r²SCAN+SOC run on Au2 Rh1 Y1 (P4/mmm), Sr_Y defect, 1 in 8 (remark: doubtful) finished: electronic density of states near the Fermi level (within about 0.4 eV) = 0.148 states/eV per atom
r²SCAN run on Fe1 Ge3 Mn4 (P-31m), neutral V_Ge defect, 32-atom cell finished: electronic density of states near the Fermi level (within about 0.4 eV) = 0.466 states/eV per atom, spin polarisation of the electronic states near the Fermi level = -27.36 %, cell spin magnetic moment = 61.97 μ_B, maximum atom-resolved spin moment = 3.802 μ_B
PBEsol run on B2 Co3 Sc1 (P6/mmm), Hf_Sc defect, 1 in 6 finished: electronic density of states near the Fermi level (within about 0.4 eV) = 0.578 states/eV per atom
r²SCAN+rVV10 run on B2 Co5 Ti3 (P4/mbm) finished: electronic density of states near the Fermi level (within about 0.4 eV) = 0.589 states/eV per atom
PBEsol run on Au3 Ni2 Pd1 Zn6 (I4mm) finished: electronic density of states near the Fermi level (within about 0.4 eV) = 0.366 states/eV per atom, max. Γ phonon freq. (computed cell) = 235.1 1/cm, formation energy referenced to the P4/mmm phases of NiAu2Zn3 and NiPd2Zn3 = 0.501 meV/atom
MVS run on Ag5 Ir1 Sc6 (Cmmm) finished: electronic density of states near the Fermi level (within about 0.4 eV) = 0.769 states/eV per atom
r²SCAN+rVV10 run on anti-CdI2-type Ti2O finished: electronic density of states near the Fermi level (within about 0.4 eV) = 0.357 states/eV per atom
PBEsol run on Al1 Co2 Hf2 In1 Ir2 (P-4m2) finished: electronic density of states near the Fermi level (within about 0.4 eV) = 0.464 states/eV per atom, spin polarisation of the electronic states near the Fermi level = 23.77 %, maximum atom-resolved spin moment = 0.945 μ_B